Simulation summary

silicon-doped tetragonal ZrO2 (P42/nmc) with 3.12% of cation sites taken by Si and 1.56% of O sites empty without charge compensation, cell and ions relaxed to zero stress, single Zr31SiO63 SQS cell; r²SCAN (remark: not checked against measurements); shortest edge of the pseudocubic cell: 5.082 Å; middle edge of the pseudocubic cell: 5.083 Å; longest edge of the pseudocubic cell: 5.206 Å
P21/c ZrO2 with 12.5% of the cations replaced by Er, charge-balanced by O vacancies at 3.12% site concentration, cell and ions relaxed to zero stress, single Zr28Er4O62 SQS cell; GGA-PBEsol (remark: not checked against measurements); shortest edge of the pseudocubic cell: 5.173 Å; middle edge of the pseudocubic cell: 5.220 Å; longest edge of the pseudocubic cell: 5.323 Å
ZrO2 in the antipolar Pbca structure with a cation-site Ge doping level of 3.12%, cell and ions relaxed to zero stress, single Zr31GeO64 SQS cell; r²SCAN+rVV10 (remark: not checked against measurements); shortest edge of the pseudocubic cell: 5.027 Å; middle edge of the pseudocubic cell: 5.075 Å; longest edge of the pseudocubic cell: 5.246 Å
vacancy-compensated Fe-doped HfO2 in the antipolar Pbca structure, 6.25% Fe on cation sites, 1.56% V_O on O sites, cell and ions relaxed to zero stress, single Hf30Fe2O63 SQS cell; r²SCAN (remark: not checked against measurements); shortest edge of the pseudocubic cell: 5.001 Å; middle edge of the pseudocubic cell: 5.065 Å; longest edge of the pseudocubic cell: 5.212 Å
Pca2₁ Hf0.5Zr0.5O2 with 3.12% Ca on cation sites, compensated by vacancies on 1.56% of O sites, film constrained in plane to the (001) net of the polar phase, biaxially strained by -2%, own lowest-energy orientation, alloy modeled by one Zr16Hf15CaO63 SQS; r²SCAN (remark: not checked against measurements); shortest edge of the pseudocubic cell: 4.954 Å; middle edge of the pseudocubic cell: 5.164 Å; longest edge of the pseudocubic cell: 5.291 Å
tetragonal (P42/nmc) ZrO2 with Y on 6.25% of the cation sites, Ce on 3.12% of the cation sites and compensating vacancies on 1.56% of the O sites, stress-free, one quasi-random Zr29Y2CeO63 cell; r²SCAN+rVV10; shortest edge of the pseudocubic cell: 5.112 Å; middle edge of the pseudocubic cell: 5.120 Å; longest edge of the pseudocubic cell: 5.182 Å
charge-compensated Ni-doped tetragonal ZrO2 (P42/nmc) with Ni on 6.25% of cation sites and vacancies on 3.12% of O sites, cell and ions relaxed to zero stress, single Zr30Ni2O62 SQS cell; HSE (remark: not checked against measurements; the tetragonal cell is distorted, and is tetragonal only on average); shortest edge of the pseudocubic cell: 5.076 Å; middle edge of the pseudocubic cell: 5.084 Å; longest edge of the pseudocubic cell: 5.169 Å
charge-compensated Y-doped tetragonal Hf0.5Zr0.5O2 (P42/nmc) with Y on 12.5% of cation sites and vacancies on 3.12% of O sites, film constrained in plane to the (001) net of the polar phase, biaxially strained by +2%, own lowest-energy orientation, alloy modeled by one Hf14Zr14Y4O62 SQS; r²SCAN+rVV10 (remark: not checked against measurements; the tetragonal cell is distorted, and is tetragonal only on average); shortest edge of the pseudocubic cell: 5.069 Å; middle edge of the pseudocubic cell: 5.181 Å; longest edge of the pseudocubic cell: 5.360 Å
polar orthorhombic HfO2 with Ce substituting for 6.25% of the cations, film constrained in plane to the (111) net of the polar phase, biaxially strained by 0%, own lowest-energy orientation, alloy modeled by one Hf30Ce2O64 SQS; r²SCAN (remark: not checked against measurements); shortest edge of the pseudocubic cell: 5.063 Å; middle edge of the pseudocubic cell: 5.093 Å; longest edge of the pseudocubic cell: 5.264 Å
non-polar orthorhombic (Pbcn) Hf0.5Zr0.5O2 with In on 3.12% of the cation sites and Ta on 3.12% of the cation sites, stress-free, one quasi-random Hf15Zr15InTaO64 cell; r²SCAN (remark: not checked against measurements); shortest edge of the pseudocubic cell: 4.940 Å; middle edge of the pseudocubic cell: 5.227 Å; longest edge of the pseudocubic cell: 5.735 Å
charge-compensated Sr-doped tetragonal Hf0.5Zr0.5O2 (P42/nmc) with Sr on 3.12% of cation sites and vacancies on 1.56% of O sites, film constrained in plane to the (001) net of the polar phase, biaxially strained by -2%, own lowest-energy orientation, alloy modeled by one Zr16Hf15SrO63 SQS; r²SCAN+rVV10 (remark: not checked against measurements); shortest edge of the pseudocubic cell: 4.945 Å; middle edge of the pseudocubic cell: 5.156 Å; longest edge of the pseudocubic cell: 5.214 Å
Nb-doped monoclinic Hf0.5Zr0.5O2 (P21/c) with 12.5% of cation sites doped and charge-compensating cation vacancies on 3.12% of cation sites, cell and ions relaxed to zero stress, single Zr14Hf13Nb4O64 SQS cell; GGA-PBEsol (remark: not checked against measurements); shortest edge of the pseudocubic cell: 5.094 Å; middle edge of the pseudocubic cell: 5.182 Å; longest edge of the pseudocubic cell: 5.263 Å
tetragonal (P42/nmc) Hf0.5Zr0.5O2 doped with 25 at.% Ge (cation basis), cell and ions relaxed to zero stress, single Hf12Zr12Ge8O64 SQS cell; DFT-LDA (remark: not checked against measurements; the tetragonal cell is distorted, and is tetragonal only on average); shortest edge of the pseudocubic cell: 4.932 Å; middle edge of the pseudocubic cell: 4.970 Å; longest edge of the pseudocubic cell: 5.180 Å
charge-compensated Al-doped tetragonal Hf0.5Zr0.5O2 (P42/nmc) with Al on 6.25% of cation sites and vacancies on 1.56% of O sites, film constrained in plane to the (111) net of the polar phase, biaxially strained by 0%, own lowest-energy orientation, alloy modeled by one Hf15Zr15Al2O63 SQS; r²SCAN+rVV10 (remark: not checked against measurements; the tetragonal cell is distorted, and is tetragonal only on average); shortest edge of the pseudocubic cell: 5.066 Å; middle edge of the pseudocubic cell: 5.076 Å; longest edge of the pseudocubic cell: 5.198 Å
tetragonal (P42/nmc) Hf0.5Zr0.5O2 doped with 6.25 at.% Si (cation basis), film constrained in plane to the (001) net of the polar phase, biaxially strained by -1%, own lowest-energy orientation, alloy modeled by one Hf15Zr15Si2O64 SQS; r²SCAN (remark: not checked against measurements; the tetragonal cell is distorted, and is tetragonal only on average); shortest edge of the pseudocubic cell: 4.984 Å; middle edge of the pseudocubic cell: 5.083 Å; longest edge of the pseudocubic cell: 5.267 Å
charge-compensated Sc-doped tetragonal HfO2 (P42/nmc) with Sc on 6.25% of cation sites and vacancies on 1.56% of O sites, cell and ions relaxed to zero stress, single Hf30Sc2O63 SQS cell; HSE (remark: not checked against measurements); shortest edge of the pseudocubic cell: 5.059 Å; middle edge of the pseudocubic cell: 5.059 Å; longest edge of the pseudocubic cell: 5.163 Å
antipolar orthorhombic (Pbca) HfO2 with In on 6.25% of the cation sites and Ta on 6.25% of the cation sites, stress-free, one quasi-random Hf28In2Ta2O64 cell; r²SCAN+rVV10 (remark: not checked against measurements); shortest edge of the pseudocubic cell: 4.989 Å; middle edge of the pseudocubic cell: 5.048 Å; longest edge of the pseudocubic cell: 5.216 Å
vacancy-compensated Sm-doped HfO2 in the antipolar Pbca structure, 18.8% Sm on cation sites, 4.69% V_O on O sites, cell and ions relaxed to zero stress, single Hf26Sm6O61 SQS cell; GGA-PBEsol (remark: not checked against measurements; a more distorted form of the stress-free antipolar phase is lower); shortest edge of the pseudocubic cell: 5.107 Å; middle edge of the pseudocubic cell: 5.140 Å; longest edge of the pseudocubic cell: 5.235 Å
monoclinic (P21/c) Hf0.5Zr0.5O2 with Se on 3.12% of the anion sites, cell and ions relaxed to zero stress, single Hf16Zr16O62Se2 SQS cell; HSE (remark: not checked against measurements); shortest edge of the pseudocubic cell: 5.172 Å; middle edge of the pseudocubic cell: 5.252 Å; longest edge of the pseudocubic cell: 5.276 Å
P21/c monoclinic ZrO2 with 12.5% Gd and 6.25% Ce cation-site substitution and 3.12% compensating O-site vacancies, cell and ions relaxed to zero stress, single Zr26Gd4Ce2O62 SQS cell; r²SCAN+rVV10 (remark: not checked against measurements); shortest edge of the pseudocubic cell: 5.224 Å; middle edge of the pseudocubic cell: 5.234 Å; longest edge of the pseudocubic cell: 5.394 Å
monoclinic (P21/c) ZrO2 with Ce on 6.25% of the cation sites, clamped to the polar phase's (111) plane at +3% biaxial strain, in its own lowest orientation, one quasi-random Zr30Ce2O64 cell; GGA-PBEsol (remark: not checked against measurements); shortest edge of the pseudocubic cell: 5.012 Å; middle edge of the pseudocubic cell: 5.168 Å; longest edge of the pseudocubic cell: 5.376 Å
Mg:Hf0.5Zr0.5O2, tetragonal P42/nmc, 3.12% cation-site substitution with 1.56% compensating and 3.12% additional uncompensated O-site vacancies, cell and ions relaxed to zero stress, single Zr16Hf15MgO61 SQS cell; HSE (remark: not checked against measurements; the tetragonal cell is distorted, and is tetragonal only on average); shortest edge of the pseudocubic cell: 5.072 Å; middle edge of the pseudocubic cell: 5.081 Å; longest edge of the pseudocubic cell: 5.165 Å
vacancy-compensated Gd-doped ZrO2 in the antipolar Pbca structure, 6.25% Gd on cation sites, 1.56% V_O on O sites, film constrained in plane to the (111) net of the polar phase, biaxially strained by 0%, own lowest-energy orientation, alloy modeled by one Zr30Gd2O63 SQS; r²SCAN (remark: not checked against measurements); shortest edge of the pseudocubic cell: 5.074 Å; middle edge of the pseudocubic cell: 5.134 Å; longest edge of the pseudocubic cell: 5.285 Å
Pca2₁ HfO2, in-plane lattice fixed to the polar phase's (101) plane at +2% biaxial strain, most stable orientation of this phase; r²SCAN+rVV10 (remark: not checked against measurements); shortest edge of the pseudocubic cell: 5.053 Å; middle edge of the pseudocubic cell: 5.119 Å; longest edge of the pseudocubic cell: 5.242 Å
charge-compensated Al-doped tetragonal HfO2 (P42/nmc) with Al on 6.25% of cation sites and vacancies on 1.56% of O sites, film constrained in plane to the (001) net of the polar phase, biaxially strained by -2%, own lowest-energy orientation, alloy modeled by one Hf30Al2O63 SQS; r²SCAN (remark: not checked against measurements; the tetragonal cell is distorted, and is tetragonal only on average); shortest edge of the pseudocubic cell: 4.910 Å; middle edge of the pseudocubic cell: 5.139 Å; longest edge of the pseudocubic cell: 5.211 Å
t-Hf0.5Zr0.5O2 (space group P42/nmc) co-doped with 3.12% Y and 3.12% Sc on cation sites plus 1.56% compensating V_O per O site, cell and ions relaxed to zero stress, single Hf15Zr15YScO63 SQS cell; r²SCAN (remark: not checked against measurements; the tetragonal cell has distorted in this method); shortest edge of the pseudocubic cell: 5.091 Å; middle edge of the pseudocubic cell: 5.113 Å; longest edge of the pseudocubic cell: 5.220 Å
monoclinic (P21/c) Hf0.5Zr0.5O2 with Si on 9.38% of the cation sites, stress-free, one quasi-random Zr15Hf14Si3O64 cell; r²SCAN (remark: not checked against measurements; the monoclinic phase is strongly distorted); shortest edge of the pseudocubic cell: 5.088 Å; middle edge of the pseudocubic cell: 5.109 Å; longest edge of the pseudocubic cell: 5.368 Å
P21/c Hf0.5Zr0.5O2 with 3.12% of the cations replaced by Mg, charge-balanced by O vacancies at 1.56% site concentration, film constrained in plane to the (111) net of the polar phase, biaxially strained by -1%, own lowest-energy orientation, alloy modeled by one Zr16Hf15MgO63 SQS; DFT-LDA (remark: not checked against measurements; the monoclinic phase is strongly distorted); shortest edge of the pseudocubic cell: 5.010 Å; middle edge of the pseudocubic cell: 5.117 Å; longest edge of the pseudocubic cell: 5.295 Å
tetragonal (P42/nmc) HfO2 with La on 6.25% of the cation sites and compensating vacancies on 1.56% of the O sites, stress-free, one quasi-random Hf30La2O63 cell; r²SCAN+rVV10 (remark: not checked against measurements; the tetragonal cell is distorted, and is tetragonal only on average); shortest edge of the pseudocubic cell: 5.112 Å; middle edge of the pseudocubic cell: 5.117 Å; longest edge of the pseudocubic cell: 5.151 Å
P21/c monoclinic HfO2 with 12.5% Gd and 6.25% Si cation-site substitution and 3.12% compensating O-site vacancies, cell and ions relaxed to zero stress, single Hf26Gd4Si2O62 SQS cell; r²SCAN+rVV10 (remark: not checked against measurements); shortest edge of the pseudocubic cell: 5.190 Å; middle edge of the pseudocubic cell: 5.204 Å; longest edge of the pseudocubic cell: 5.318 Å
monoclinic (P21/c) ZrO2 with Ge on 6.25% of the cation sites, with the dopants filling adjacent cation planes in turn, normal to the polar phase's b axis, stress-free, Zr30Ge2O64 cell; HSE (remark: not checked against measurements); shortest edge of the pseudocubic cell: 5.132 Å; middle edge of the pseudocubic cell: 5.151 Å; longest edge of the pseudocubic cell: 5.354 Å
Al-doped m-HfO2 (P21/c, 12.5% cation substitution, charge-compensating vacancies at 3.12% of O sites, dopants sequentially filling neighboring cation planes normal to the polar-phase b axis), Hf28Al4O62 periodic cell, no epitaxial constraint, relaxed lattice; r²SCAN+rVV10 (remark: not checked against measurements); shortest edge of the pseudocubic cell: 5.082 Å; middle edge of the pseudocubic cell: 5.108 Å; longest edge of the pseudocubic cell: 5.284 Å